Computed values

orthorhombic Al1 Ga1 Mg6 Pd2 (Pmm2), +0.5% axial strain in the [010] direction
functional: DFT-r2SCAN
largest Ga–ligand distance in the first coordination shell: 3.009 Å
mean strain normal to the load axis: -0.087 %

tetragonal Pd1 Sb2 U1 (P4/nmm), under biaxial strain of +3% in the (001) plane
functional: DFT-HSE06
net spin moment: 0.0 Bohr magnetons per atom

orthorhombic Al6 Mo1 Ru2 (Fmmm), +1% equibiaxial strain in (001), other strain components zero
functional: DFT-r2SCAN
density of electronic states g(E) within roughly 0.2 eV on either side of the Fermi level: 0.665 states/eV per atom
strain energy: 3.306 meV/atom
average in-plane stress (tensile positive): 3.656 GPa

orthorhombic Fe5 Si1 Sn2 (Cmmm), +3% axial strain in the [010] direction
functional: DFT-HSE06
remark: not the ground state
calculated band gap: 0.0 eV

monoclinic Ag1 Au1 O2 Sr1 (C2/c)
functional: WC
remark: doubtful: it includes the strain energy of another functional's geometry
ΔEf: -1.1 eV/atom

tetragonal Cd1 K2 Si1 Te4 (I-42m), under biaxial strain of +3% in the (110) plane
functional: DFT-HSE06
lattice parameter a: 8.725 Å
c: 7.459 Å
theoretical density: 4.269 g/cc
mean nearest-neighbour distance: 2.858 Å
minimum first-shell coordination distance d_min of Cd: 2.902 Å
largest Cd–ligand distance in the first coordination shell: 2.912 Å

triclinic C16H2Br2F10N4 (P-1), at 2 gigapascals
functional: GW (G₀W₀@HSE06)
calculated minimum direct band gap: 4.524 eV

C4H8N10O8 (P-1)
functional: ωB97X
calculated band gap: 8.6 eV

Sc3CrHf3N8 (R-3m)
functional: DFT-PBEsol
net spin moment: 0.1 Bohr magnetons per atom

rhombohedral Ag3 Pd3 Sn2 (R3m), +2.25% shear, axes [0001] and [1-100]
functional: WC
density of electronic states g(E) within roughly 0.2 eV on either side of the Fermi level: 0.329 states/eV per atom
strain energy: 0.763 meV/atom
σ_shear: 0.655 GPa

monoclinic In2O3 (indium oxide) (C2/m), under biaxial strain of -3% in the (001) plane
functional: DFT-HSE06
calculated band gap: 2.3 eV
observed: unstrained In2O3 (cubic bixbyite, Ia-3): band gap = 2.9 eV (indirect)

tetragonal C2 Ge1 Sn1 Zr2 (I-4m2)
functional: DFT-r2SCAN
theoretical density: 5.669 g/cc
mean nearest-neighbour distance: 2.269 Å
lattice parameter a: 3.481 Å
c: 19.23 Å
⟨d⟩ from the Zr site to its 2 NNs: 2.152 Å

tetragonal In1 Ni2 Np2 (P4/mbm), under uniaxial strain of +3.6% in the [110] direction, other dimensions fixed
functional: DFT-PBEsol
remark: not the ground state
net spin moment: 1.4 Bohr magnetons per atom

tetragonal Eu1 O6 Sr1 Ti2 (I-42m), under biaxial strain of +1.5% in the (001) plane
functional: MACE-MPA-0 (machine-learned potential)
strain energy: 4.976 meV/atom
average in-plane stress (tensile positive): 4.281 GPa

HfPd6Ag (Cmmm), Cmmm order
functional: PET-OMat-S (machine-learned potential)
bulk modulus: 154 GPa

orthorhombic Ni1 Pt1 Si2 (Pmn21)
functional: DFT (LDA)
density of electronic states g(E) within roughly 0.2 eV on either side of the Fermi level: 0.264 states/eV per atom